With rev-vdW-DF2//r2SCAN+rVV10, we obtain for Ta(NtBu)(NEt2)3 adsorbed on bare GaAs(110) (not dissociated, surface concentration 0.55E14 cm-2) (remark: the same calculation in r2SCAN+rVV10 missed its lab check) an adsorption energy (negative if bound) of -1.06 eV. Calculations on SiH$_2$Cl$_2$ on fluorinated MgO(111) (13.1 bridging F/nm²) (not dissociated, surface concentration 1.09E14 cm-2) with r2SCAN+rVV10 (remark: not checked against measurements) yield an adsorption energy (negative if bound) of -0.28 eV.